Within optB88-vdW//rev-vdW-DF2, the reaction CH3CCH2* → CH3CCH* + H* on Ni/Si-terminated NiSi(010) (axes b < a < c) (remark: the same calculation in rev-vdW-DF2 missed its lab check) is found to have an activation barrier from the adsorbed reactant of 0.71 eV.

Within r2SCAN, Ar at the Σ3 (111)[1-10] symmetric tilt grain boundary in bcc Mo (one solute atom per 0.69 nm²) (remark: not checked against measurements) is found to have a free-surface segregation energy from a substitutional site in bulk Mo (negative if bound) (solute left where the cleavage finds it) of -6.79 eV.